First-principles data

nitrogen-on-oxygen substitutional defect in InGaZnO4 (amorphous), O site originally coordinated by three In at 2.05, 2.06 and 2.12 Å, Fermi level at the CBM, relative to ½N2 and ½O2 by HISS (remark: a learned potential made the glass; not checked against measurements, and a related check on crystals missed; a single hole may be bound too weakly; one site in one model) => formation energy (charge 0) 4.67 eV